Computed values

Compound  Case  Functional  Remark  Result
Al2O3 with an amorphous structure  reaction Al-O + HCl → Al-Cl + H-O of one molecule with one Al-O bond, mean over 3 typical bonds  PBE0-D3(BJ) on r²SCAN+rVV10 geometries  the same calculation in r2SCAN+rVV10 missed its lab check on reaction energies; a learned potential made the glass; the search is unsure in glasses with a metal; many such bonds gave no path; at some sites the attacked bond doesn't fully break  reaction energy (from the free gas and the empty glass, negative if favourable) 2.37 eV
bond scission in adsorbed SiH2N(CH3)2 yielding SiHN(CH3)2* + H* on the Si/Ti-terminated (131) plane of the C54 polymorph of TiSi2 (Miller indices for a < b < c)  -  optB88-vdW//rev-vdW-DF2  not checked against measurements  reaction energy (each species adsorbed separately) 0.01 eV
loss of one Br atom from adsorbed MoBr4 to the Mo(110) surface, leaving MoBr3* and Br*, at a bromine precoverage of 5.3 atoms per nm²  1.12 nm² cell  r²SCAN+rVV10//rev-vdW-DF2  this method puts whole depositions too far uphill; it may split as it lands; the layer rearranges into a higher form than its reference, and a lower one may exist  reaction energy (each species adsorbed separately) -0.47 eV
reaction AlH(CH3)2I* + ScI2* → Al(CH3)2I* + ScHI2* on the Al/Sc-terminated Al3Sc(111) surface  -  optB88-vdW//rev-vdW-DF2  this method puts whole depositions too far uphill  reaction energy (each species adsorbed separately) -0.17 eV
elementary step RuO(CH2CHCHCH2)* + * → RuO* + CH2CHCHCH2* on Ru(10-15)  -  r²SCAN+rVV10//rev-vdW-DF2  this method puts whole depositions too far uphill; a bond is so stretched that an adsorbate may be little more than its pieces  reaction energy (each species adsorbed separately) -0.61 eV
amorphous SiO2 with 4.1 OH per nm², carrying the product of O-H* + MoO2Br2 → O-MoO2Br* + HBr  reaction MoO2Br* + H2 → MoHO2* + HBr, 1.45 nm² cell  rev-vdW-DF2//r²SCAN+rVV10  not checked against measurements; one patch of a glass that a learned potential made; the reference surface relaxed to a lower form; the slab has a lower form  reaction energy (from the separated reactants to the adsorbed products) 1.09 eV; reaction energy (from the separated reactants to the separated products) 1.38 eV; desorption energy of the gaseous product 0.30 eV
HfO2 with an amorphous structure  reaction Hf-O + H2O → Hf-OH + H-O of one molecule with one Hf-O bond, at one 1.92 Å bond picked for a low transition state and for a low product, with the attacked Hf bonded to 7 O, and the leaving O to 2 Hf at an angle of 113° to the bond  PBE0-D3(BJ) on r²SCAN+rVV10 geometries  the same calculation in r2SCAN+rVV10 missed its lab check on reaction energies; a learned potential made the glass; other bonds change too; the search is unsure in glasses with a metal; the attacked bond doesn't fully break  reaction energy (from the free gas and the empty glass, negative if favourable) -1.35 eV
*Ti(NH3)Cl4 → *Ti(NH3)Cl3 + *Cl on the N/Ti-terminated TiN(100) facet  -  optB88-vdW//rev-vdW-DF2  this method puts whole depositions too far uphill  reaction energy (each species adsorbed separately) 0.76 eV
dissociation of adsorbed AlHCl2 into adsorbed AlCl2 and H on Cu(111)  -  RPBE//rev-vdW-DF2  this method puts whole depositions too far uphill  reaction energy (each species adsorbed separately) -0.21 eV
dissociation of SiI2N(C(CH3)(NCH(CH3)2))(CH(CH3)2)* into SiIN(C(CH3)(NCH(CH3)2))(CH(CH3)2)* and I* on Ni/Si-terminated NiSi(111)  -  optB88-vdW//rev-vdW-DF2  not checked against measurements; the surface itself rearranges  reaction energy (each species adsorbed separately) -0.57 eV
hydrogen-passivated silicon (001) 2×1 surface at +1.5% strain parallel to the surface  reaction H(g) + H* → H2(g) (abstraction by a radical) at a surface Si atom, 2.44 nm² cell  RPBE//r²SCAN+rVV10  not checked against measurements  reaction energy (from the separated reactants to the separated products) -1.23 eV; reaction energy (from the separated reactants to the adsorbed products, before desorption) -1.23 eV; desorption energy of the gaseous product 0.00 eV
adsorbate-free, SrO-terminated (001) slab of tetragonal SrTiO3  etch step *OH + *OH → *O + H2O(g) (H2O forming from OH and a neighbouring OH; once the site has reacted with 2 HCl), 1.21 nm² cell  ωB97M-V//r²SCAN+rVV10  not checked against measurements; the initial surface may have a lower form  reaction energy (to the separated products) 1.50 eV
surface decomposition of Ta(CH3)* to Ta(CH2)* + H* on the Al termination of Al3Ta(110)  -  RPBE//rev-vdW-DF2  this method puts whole depositions too far uphill  reaction energy (each species adsorbed separately) 0.49 eV
the reaction Ti(N(CH3)2)* + H* → Ti* + HN(CH3)2* on Al-terminated γ-TiAl(110)  -  optB88-vdW//rev-vdW-DF2  this method puts whole depositions too far uphill  reaction energy (each species adsorbed separately) 0.98 eV
MoOI3(a) → MoI3(a) + O(a) on the Si-terminated (112) face of the tetragonal polymorph of MoSi2  -  rev-vdW-DF2  this method puts whole depositions too far uphill  reaction energy (each species adsorbed separately) -0.81 eV
CCHCH2CC* → CCH2CHC* + C* on Ir(111)  -  rev-vdW-DF2  not checked against measurements  reaction energy (each species adsorbed separately) -0.30 eV
dissociation of adsorbed RhI3 into adsorbed RhI2 and I on Rh(111)  -  rev-vdW-DF2  this method puts whole depositions too far uphill  reaction energy (each species adsorbed separately) -0.03 eV
the reaction Ta(NH)F* → TaF* + NH* on N-terminated ε-TaN(10-11)  -  RPBE//rev-vdW-DF2  this method puts whole depositions too far uphill  reaction energy (each species adsorbed separately) 0.30 eV
Cu2O(100) with 5.6 bridging OH per nm² (a model of copper's native oxide), carrying the product of O-H* + Ru(PhEt)(Et-chd) → O-Ru(PhEt)(Et-chd·H)*  reaction Ru(PhEt)(Et-chd·H)* + H2 → Ru(Et-chd·H)(H2)* + PhEt, 1.43 nm² cell  optB88-vdW//r²SCAN+rVV10  not checked against measurements  reaction energy (from the separated reactants to the separated products) 0.81 eV
Si30C10O55H30 model of organosilicate glass (SiCOH) with a methyl-to-silicon ratio of 1:3  reaction Si-O + HF → Si-F + H-O of one molecule with one Si-O bond, mean over 3 typical bonds  r²SCAN+rVV10  this method missed its lab check on reaction energies; the glass is a bond-switching model  reaction energy (from the free gas and the empty glass, negative if favourable) -0.06 eV
the reaction Al(CH3)3F* → Al(CH3)2F* + CH3* on Al/Ir-terminated IrAl(110)  -  rev-vdW-DF2  this method puts whole depositions too far uphill  reaction energy (each species adsorbed separately) -0.51 eV
hydroxylated monoclinic ZrO2(-111) surface bearing 4.5 bridging OH/nm²  etch step *Zr + *OH + HCl(g) + H2O(g) → *Zr-Cl + H2O(g) + H2O(g) (HCl turning OH into H2O, with H2O as the proton's relay), 1.33 nm² cell  rev-vdW-DF2//r²SCAN+rVV10  not checked against measurements  reaction energy (from the separated reactants to the separated products) -0.27 eV; reaction energy (from the separated reactants to the separated products, at the best site found) -0.57 eV; reaction energy (from the separated reactants to the adsorbed products, before desorption) -2.40 eV
CH3CH(CH3)NCHCNC(CH2)CH3* dissociation to CH3CH(CH3)NCHC* + CH3C(CH2)N* on NiSi2(111)-Si  -  optB88-vdW//rev-vdW-DF2  not checked against measurements  reaction energy (each species adsorbed separately) -0.08 eV
AlH3(N(CH3)3)* → AlH2(N(CH3)3)* + H* on Co(0001)  -  optB88-vdW//rev-vdW-DF2  this method puts whole depositions too far uphill  reaction energy (each species adsorbed separately) -0.11 eV
the reaction TaCl3* → TaCl2* + Cl* on Si-terminated TaSi2(10-12)  -  optB88-vdW//rev-vdW-DF2  this method puts whole depositions too far uphill; the surface itself rearranges  reaction energy (each species adsorbed separately) 0.02 eV
bare rutile TiO2(110)  ligand transfer O* + CCl4 → O-CCl3* + Cl*, which hands Cl to a top Ti atom (originally bonded to 5 O), 1.15 nm² cell  rev-vdW-DF2//r²SCAN+rVV10  not checked against measurements; other bonds change too; sensitive to the slab's thickness  reaction energy (from the separated reactants to the product) -2.39 eV
formation of Mo(NH)* and HI* from Mo(NH)I* and H* on the (001) facet of β-Mo2N terminated by both molybdenum and nitrogen  -  RPBE//rev-vdW-DF2  this method puts whole depositions too far uphill; the program warned about an electronic state  reaction energy (each species adsorbed separately) 2.63 eV
clean (100) surface of TiC  reaction MoCl5 → MoCl4* + Cl*, 1.21 nm² cell  r²SCAN+rVV10  not checked against measurements  reaction energy (from the separated reactants to the adsorbed products) -4.68 eV
W(110) at a terrace loading of 8.0 F/nm²  etch step *WF4 + *F → WF5(g) (the W is an adatom, and takes F from the terrace), 1.13 nm² cell  r²SCAN+rVV10  not checked against measurements  reaction energy (to the adsorbed products, before desorption) 0.63 eV
CoH(PF3)3* dissociation to CoH(PF3)2* + PF3* on CoSi2(111)-Si  -  RPBE//rev-vdW-DF2  this method puts whole depositions too far uphill  reaction energy (each species adsorbed separately) -0.91 eV
elementary step Co(CH2CHCH2)(CO)2* → Co(CO)2* + CH2CHCH2* on CoSi(100) with mixed Co/Si termination  -  optB88-vdW//rev-vdW-DF2  this method puts whole depositions too far uphill  reaction energy (each species adsorbed separately) -0.36 eV
surface decomposition of Al(CH3)2Cl* to Al(CH3)2* + Cl* on the Al termination of RuAl(100)  -  optB88-vdW//rev-vdW-DF2  this method puts whole depositions too far uphill  reaction energy (each species adsorbed separately) 0.52 eV